Formula  Space group  Functional  Reflectance (450 nm) [%]  Reflectance (550 nm) [%]  Reflectance (633 nm) [%]  Reflectance (650 nm) [%]
orthorhombic InPt2Mg2  No. 71  r2SCAN meta-GGA  40  46  54  57
tetragonal CuRh3La2Ge4  No. 115  r2SCAN meta-GGA  42  45  52  54
La2PdAu  Amm2  r2SCAN meta-GGA  40  48  50  51
rhombohedral Ti2ZrC2  No. 166  r2SCAN meta-GGA  41  43  44  44